Mo5N6 (P63/mcm) was studied in r2SCAN, where its reflectivity for light of wavelength 450 nm equals 39 %, its reflectivity for light of wavelength 550 nm equals 46 %, its reflectivity for light of wavelength 633 nm equals 53 % and its reflectivity for light of wavelength 650 nm equals 53 %.
Within r2SCAN, Mg3Pt4Sn intermetallic (I4/mmm) is found to have a bare conduction-electron plasma energy Ep of 5.73 eV, a lowest of the three principal unscreened plasma energies of 5.12 eV, a lowest plasmon energy of 17.25 eV, a −ε1/ε2 at 633 nm of 0.33, a solar absorptance of an opaque sample of 35 % and a daylight transmission at 10 nm thickness of 30 %.
Within r2SCAN+U, BaV13O18 (P-1) is found to have a second-order elastic constant C24 of 6.9 GPa, a second-order elastic constant C25 of 15.5 GPa, a second-order elastic constant C26 of 10.2 GPa, a second-order elastic constant C34 of -12.6 GPa, a second-order elastic constant C35 of -25.8 GPa and a second-order elastic constant C36 of -10.8 GPa.
Within r2SCAN, Sc3RuAl2 intermetallic (P4/mmm) is found to have a second-order elastic constant C11 of 172 GPa, a second-order elastic constant C12 of 70.2 GPa, a second-order elastic constant C13 of 76.1 GPa, a second-order elastic constant C33 of 128 GPa, a second-order elastic constant C44 of 85.3 GPa and a second-order elastic constant C66 of 87.6 GPa.
Within r2SCAN, the barium yttrium oxide Ba2Y2O5 (P4/mmm) is found to have an average partial charge on barium by Bader partitioning of 1.54 e, an average partial charge on yttrium by Bader partitioning of 2.13 e and an average partial charge on oxygen by Bader partitioning of -1.47 e.
Within r2SCAN, La4Au intermetallic (I4/m) is found to have an E_form of -0.3 eV/atom.
Within r2SCAN+rVV10, the barium mercury antimonide Ba2HgSb2 (Cmc2_1) is found to have an average volume per atom of 37 Å³/atom.
CaSiTeO6 (P312) was studied in r2SCAN, where its calculated lowest direct energy gap with spin–orbit effects equals 4.61 eV.
Within r2SCAN shifted to the HSE06 gap, Li2CaThS4 (P2/m) is found to have a RI (long-wavelength limit) of 2.28, an optical permittivity ε_opt of 5.20, an index of refraction at 589 nm of 2.39, a long-wavelength Δn of 0.092, a birefringence value (Δn) at λ = 589 nm of 0.104 and an Abbe number Vd of 15.
MgFeVMo3O14 (P2_1) was studied in r2SCAN+U, where its average partial charge on magnesium by Bader partitioning equals 1.78 e, its average partial charge on iron by Bader partitioning equals 2.04 e, its average partial charge on vanadium by Bader partitioning equals 2.29 e, its average partial charge on molybdenum by Bader partitioning equals 2.82 e and its average partial charge on oxygen by Bader partitioning equals -1.04 e.
Rb2CaH4 (I4/mmm) was studied in r2SCAN, where its energy spacing of the two uppermost valence bands equals 0.13 eV.
Within r2SCAN + spin-orbit coupling, the silver indium fluoride AgInF4 (C2/c) is found to have a valence-band spin-splitting energy of 0.00 meV, a valence-band spin-splitting constant of 0.00 eV Å, a spin-splitting energy ΔE (CB) of 0.00 meV and a conduction-band spin-splitting coefficient α of 0.00 eV Å.
Within r2SCAN, La3Cu8Zn intermetallic (P3m1) is found to have an electric field gradient (EFG) Vzz at zinc nuclei of -0.47 ×10²¹ V/m², an EFG asymmetry parameter η at the Zn site of 0.00, an absolute value of the nuclear quadrupole coupling constant of zinc of 1.39 MHz and a frequency of the uppermost Zn NQR line of 0.417 MHz.
the strontium rhodium arsenide Sr2RhAs2 (C2/m) was studied in r2SCAN+rVV10, where its Re(ε) at 633 nm equals 2.7 and its optical dielectric constant (imaginary part, 633 nm) equals 6.8.
the barium manganese gallium fluoride BaMnGaF7 (C2/c) was studied in r2SCAN+U, where its incompressibility equals 71 GPa.
Ba2LaCo2TaO8 (P2/m) was studied in r2SCAN+U, where its Co-site μ_spin magnitude (incl. SOC) equals 2.46 Bohr magnetons.
Within r2SCAN, Ba4Pd3Ga (Pmm2) is found to have a number of electrons in occupied 5p states per Ba atom of 6.0, a barium 5p band centre (filled states only, Fermi level at zero) of -14.06 eV, a number of electrons in occupied 4d states per Pd atom of 9.6, a palladium 4d band centre (filled states only, Fermi level at zero) of -2.66 eV, a number of electrons in occupied 4s states per Ga atom of 1.6 and a gallium 4s band centre (filled states only, Fermi level at zero) of -5.99 eV.
Within r2SCAN, FeCuZn intermetallic (Pbcm) is found to have an average volume per atom of 12 Å³/atom.
Within r2SCAN, SmZn12 intermetallic (I4/mmm) is found to have a bulk resistivity times mean free path along the axis where the product is largest of 20.8 ×10⁻¹⁶ Ω m².
Within r2SCAN, Mg7Zn3 intermetallic (C2/m) is found to have an E_form of 0.0 eV/atom.
Y4NiSn8 intermetallic (Pmm2) was studied in r2SCAN, where its second-order elastic constant C11 equals 118 GPa, its second-order elastic constant C12 equals 47.1 GPa, its second-order elastic constant C13 equals 45.7 GPa, its second-order elastic constant C22 equals 134 GPa, its second-order elastic constant C23 equals 40.9 GPa and its second-order elastic constant C33 equals 93.7 GPa.
the silver indium tin selenide AgIn4SnSe8 (R3m) was studied in r2SCAN+rVV10, where its CIE 1976 lightness equals 61, its color coordinate a* equals -2, its CIE 1976 b* coordinate equals -4 and its C* (CIELAB color) equals 5.
the nickel manganese telluride Ni2MnTe3 (C2/m) was studied in r2SCAN, where its ωp equals 2.99 eV, its RMS Fermi velocity equals 3.43 ×10⁵ m/s, its ρλ equals 20.1 ×10⁻¹⁶ Ω m², its min. plasma freq. equals 2.00 eV, its maximum plasma frequency equals 4.05 eV and its ρλ product along the best axis equals 11.4 ×10⁻¹⁶ Ω m².
Within r2SCAN, AgCuPO4 (Pbca) is found to have a ratio of bulk to shear moduli (K/G) of 2.79, a longitudinal sound velocity vL of 4.62 km s⁻¹, a shear wave velocity of 2.28 km s⁻¹, an average acoustic velocity of 2.56 km s⁻¹, a θD of 332 K and a κL,min of 0.97 W/mK.
Ta2MnCoIr2Zn2 (P-4m2) was studied in r2SCAN, where its saturation magnetisation μ_0M_s equals 0.17 T and its Fermi-level spin polarization equals -20 %.
Within r2SCAN, cubic CsClO4 (F-43m) is found to have a G of 7.1 GPa, an E of 18.2 GPa, a Poisson coefficient of 0.28, a calculated density of 3.14 g/cm3, a bulk modulus (K) of 13.6 GPa and a universal elastic anisotropy (AU) of 1.0. Measurements on CsClO4 (H0_2, Pnma) find a density of 3.327 g/cm³. Measurements on CsClO4 (Pnma) find a bulk modulus of 15 GPa.
Within r2SCAN+rVV10 shifted to the HSE06 gap, the bismuth rhodium bromide BiRhBr6 (C2) is found to have a principal refractive index at 589 nm (axis inclined 32° to c) of 2.41, a refractive index nb at 589 nm of 2.50 and a n (λ = 589 nm, E at 12° to a) of 2.50.
Within r2SCAN+rVV10, C12H8Cl2N2 (P2_1/c) is found to have a second-order elastic constant C46 of 2.0 GPa.
the strontium zirconium oxide SrZrO3 (C2/m) was studied in r2SCAN shifted to the HSE06 gap, where its E_onset (direct absorption, α = 1/μm) equals 5.66 eV, its calculated absorption edge offset above Eg equals 0.36 eV, its E_onset (direct absorption, α = 10/μm) equals 6.15 eV, its direct contribution to the absorption coefficient at 589 nm equals 0.00 per μm and its ideal solar cell efficiency for a 0.5 μm thick absorber with direct absorption only equals 0.0 %.
Within r2SCAN, the iridium copper indium boride Ir2CuInB (P4/mmm) is found to have a number of electrons in occupied 5d states per Ir atom of 8.0, an iridium 5d band centre (filled states only, Fermi level at zero) of -3.31 eV, a number of electrons in occupied 3d states per Cu atom of 9.7, a copper 3d band centre (filled states only, Fermi level at zero) of -3.45 eV, a number of electrons in occupied 5s states per In atom of 1.1 and an indium 5s band centre (filled states only, Fermi level at zero) of -7.21 eV.
the calcium lanthanum plutonium nitride Ca3La2PuN6 (C2/m) was studied in r2SCAN, where its effective mass of electrons equals 8.30 mₑ.
TaNb3Mo intermetallic (Cm) was studied in r2SCAN, where its spectral extent of optical hyperbolicity equals 0.00 eV and its average interband dielectric loss factor ε″ over the 800–2500 nm band equals 38.